First-principles data

Co2BeZn (No. 187)
functional: r2SCAN
energy of formation: 0.02 eV/atom

CaIn2TiO6 (No. 146)
functional: r2SCAN
energy of formation: -2.55 eV/atom

TlAgPb2Te2 (P3m1)
functional: r²SCAN+rVV10
energy of formation: -0.01 eV/atom

ZnTa2O5 (No. 65)
functional: r2SCAN
energy of formation: -2.66 eV/atom

Cu7O3 (C2/m)
functional: r2SCAN
energy of formation: -0.42 eV/atom

ScAl4Bi4 (Pm)
functional: r²SCAN+rVV10
energy of formation: -0.15 eV/atom

BaCoN (No. 194)
functional: r2SCAN
energy of formation: -0.38 eV/atom

Ga2SnTe (No. 122)
functional: r²SCAN+rVV10
energy of formation: -0.17 eV/atom

Ba3Ni2O5 (No. 64)
functional: r²SCAN+U
energy of formation: -2.06 eV/atom

TeSe2 (P31)
functional: r²SCAN+D4
energy of formation: 0.00 eV/atom

Ta (No. 223)
functional: r2SCAN
energy of formation: 0.02 eV/atom

Hg2CdTe2S (No. 36)
functional: r²SCAN+rVV10
energy of formation: -0.31 eV/atom